Simulation summary

Ru(0001)-p(2×2)-O (θ = 1/4, hcp sites), surface Ru atom (bonded to O and 9 Ru, and to Cl of the adsorbate; 1.1 Å below the adsorbate-free surface's top heavy atom; one of 2 alike) beside intact adsorbed WCl5, coverage 0.99 per nm² / RPBE ΔSCF on r²SCAN+rVV10 geometries (remark: its lab check passed, but had no case like this) / BE(Ru 3d5/2) relative to the Fermi edge with single-line experimental calibration: 280.13 eV / EB(Ru 3d5/2) − EB(substrate Ru 3d5/2): 0.14 eV